Calculated properties

Crystal; System; Theory; Remark; Effective activation Gibbs energy at 80 °C (maximum rise above the lowest preceding minimum, reactants included) [kJ mol⁻¹]; per-bond log10 TST rate (rate in s⁻¹) for 1 M etchant at T = 80 °C; Effective activation Gibbs energy at 160 °C (maximum rise above the lowest preceding minimum, reactants included) [kJ mol⁻¹]; per-bond log10 TST rate (rate in s⁻¹) for 1 M etchant at T = 160 °C
the aqueous cleavage of the Si-N bond of SiF3-NHSiF3 (a cluster model of silicon nitride) by acid hydrolysis with H3O⁺; 3 further explicit waters, etchant at 1 mol/L, associative path; ωB97M-V/SMD//B3LYP-D4; "this method missed its lab check; the change with temperature is unreliable; probably too high, as the hydronium must stay beside the bond; ωB97M-V's Si-N barriers are far below those from measured etch rates"; 61.8; 3.7; 79.4; 3.4